LaCo2As2 in I4/mmm (on the lattice of LaCo2P2) was studied in GGA-PBE, where its density of states at the Fermi level equals 0.891 states/eV per atom, its spin polarisation near the Fermi level equals 40.93 % and its largest spin moment on one atom equals 0.254 μB. Within MACE-MPA-0+D3(BJ) (machine-learned potential), MgCdZn2O4 in P3m1 (at 4 GPa) is found to have a volume of 12.7 Å³/atom.